| Crystal | Space group | System | Functional | Remark | Result |
|---|---|---|---|---|---|
| HgScRbF6 | P312 | - | evGW0@r2SCAN | - | calculated widest gap near the Fermi level 7.509 eV; calculated gap between filled and empty levels 7.509 eV |
| KNbO3 | R-3 | (10-11) surface, 9.1 Å film | rev-vdW-DF2 | doubtful: it includes the strain energy of another functional's geometry | surface energy 0.5 J/m2 |
| Au3Na2KP2 | R-3m | - | GGA-PBEsol | doubtful: the gap is so narrow that the bands may be inverted | mean electron mass 0.22 m_e |
| Mo4C3 | R3m | - | GGA-PBEsol | - | energy of formation -0.1 eV/atom |
| HgCd2Se2Te | Cm | substitutional Sb impurity at the Se site (next to 2 Cd and 2 Hg), 1 in every 12 substituted | HSE | - | calculated widest gap near the Fermi level 0.576 eV; calculated gap between filled and empty levels 0.000 eV |
| (101) Ni5Co surface | P4/mmm | 4.8 Å slab | HSE | doubtful: it includes the strain energy of another functional's geometry | surface energy 1.6 J/m2 |
| Pt6Ge3Si | Amm2 | (010) surface, 7.0 Å film | BEEF-vdW | - | calculated band gap 0.0 eV |
| (001) Sc2Y3 surface | C2/c | 8.3 Å slab | GGA-PBEsol | - | calculated band gap 0.0 eV |
| (010) Cu5IrZr6 surface | Cmmm | 20.4 Å slab | HSE | - | density of states within about 0.2 eV of the Fermi level 0.764 states/eV per atom |
| SrRh6Sb3As | P-6m2 | Ni substituting for Rh (11-fold site), 1 in 18 | r²SCAN | - | substitution energy 0.8 eV |
| dicopper tin trisulfide (Cu2SnS3) | Fdd2 | - | HISS | - | calculated band gap 1.0 eV |
| (010) AgBa2 surface | Pnma | 4.8 Å slab | GGA-PBEsol | - | density of states within about 0.2 eV of the Fermi level 0.927 states/eV per atom |
| Mn7CdO12 | Im-3 | - | GGA-PBEsol | - | density of states within about 0.4 eV of the Fermi level 0.353 states/eV per atom; spin polarisation near the Fermi level -2.05 %; largest spin moment on one atom 3.401 μB |
| 2Ha-tantalum diselenide | - | substitutional Zr impurity at the Ta site, 4.17% Zr-doped | TM | doubtful: the cells may differ in a second way, such as a distortion that only some of them made, so their differences needn't come from the stated change | density of states within about 0.4 eV of the Fermi level 0.594 states/eV per atom |
| Ge6SSe4Te | P1 | neutral Cu at an interstitial site, vs. pure elements, 24 atoms/cell | PET-MAD-S 1.6 (machine-learned potential) | doubtful: this method may have relaxed the cell to another structure than the given one | defect formation energy 1.0 eV |
| FeCoPt2O6 | Cmmm | - | GGA-PBEsol | - | density of states within about 0.4 eV of the Fermi level 0.521 states/eV per atom; spin polarisation near the Fermi level -74.41 %; largest spin moment on one atom 3.725 μB |
| (010) SnAg2Sc2S6 surface | C2/m | 5.6 Å slab | HSE | - | calculated band gap 1.9 eV |
| silver(II,III) oxide (Ag3O4) | - | slab model of the (010) surface, ~9 Å thick | r²SCAN | - | density of states within about 0.2 eV of the Fermi level 0.584 states/eV per atom |
| Ta4Rh5 | - | (100) film, about 8 Å thick ({110} on the underlying cubic axes), with Co for the outermost Rh | r²SCAN | - | spin polarisation near the Fermi level -11.42 % |
| Hf2Ge | I4/mcm | substitutional In impurity at the Ge site, 1 in every 8 substituted | PBEsol+SOC | - | density of states within about 0.4 eV of the Fermi level 0.529 states/eV per atom |
| AlCu2 | I41/amd | - | HSE | - | calculated band gap 0.0 eV |
| ordered Hg0.4Zn0.6S0.8Se0.2 | I-4m2 | - | Stillinger-Weber (force field) | - | shear modulus (Hill average) 26.52 GPa; Young's modulus (Hill average) 71.45 GPa; elastic constant C11 119.5 GPa; elastic constant C12 51.01 GPa; elastic constant C13 62.93 GPa; elastic constant C33 107.7 GPa |
| Zr4CO | Pnc2 | neutral C-site vacancy, vs. pure elements, 24 atoms/cell | r2SCAN+D3(BJ) | - | defect formation energy 2.0 eV |
| Cu4Nb4TaSi4 | I4/m | substitutional Zn impurity at the Cu site, 1 in every 8 substituted | r²SCAN | - | density of states within about 0.4 eV of the Fermi level 0.296 states/eV per atom |
| (10-10) CaSbF6 surface | R-3 | 8.7 Å slab | GGA-PBEsol | - | mean distance to the nearest neighbour 1.987 Å; distance between the film's outermost nuclei 10.18 Å; shortest distance between two atoms 1.876 Å |
| ordered Hf0.75Ti0.25Al2 | R3m | substitutional Zr impurity at the Hf site (next to 12 Al, 1 Hf and 3 Ti), 1 in every 12 substituted | HSE | - | density of states within about 0.4 eV of the Fermi level 0.255 states/eV per atom |
| Al3W2MoO12 | C2/m | - | CHGNet 0.3.0 (machine-learned potential) | doubtful: the cell and its end members may not have kept one structure | energy of mixing from WAlO4 and MoAlO4 in the Cmmm structure -14.06 meV/atom |
| (010) ordered Hf0.5Zr0.5O2 surface | Pc | 10.1 Å slab | GGA-PBEsol | - | mean distance to the nearest neighbour 2.052 Å; distance between the film's outermost nuclei 9.258 Å; shortest distance between two atoms 1.959 Å |
| Be2Zn2STe3 | P-4m2 | neutral Te-on-Be antisite, 32-atom cell, from the pure elements | r²SCAN | - | defect formation energy 3.4 eV |
| SnAlTi2 | P4/mmm | neutral Al interstitial, supercell size: 32 atoms | r²SCAN | - | density of states within about 0.4 eV of the Fermi level 0.668 states/eV per atom |
| (100) NbTaHf surface | I4mm | 6.7 Å slab | r2SCAN+SOC | - | work function 3.5 eV |
| Al2In2N3P | Pm | neutral In-site vacancy (next to 2 N and 2 P), (001) biaxial strain ε = -2.4% (indexed on the ordered crystal's axes), 32 atoms per cell | r2SCAN0 | - | calculated gap between filled and empty levels 2.121 eV; net spin moment of the cell 1 μB; largest spin moment on one atom 0.572 μB |